DFT results

## V2Se (P4/nmm)
HSE06+D3(BJ) results
average DOS within approximately ±0.2 eV of the Fermi level: 0.541 states/eV per atom

## CoFe<sub>3</sub> (P4/nmm), (100)-oriented surface, 5.6 Å thick film
DFT (PBEsol) results
work function φ: 4.13 eV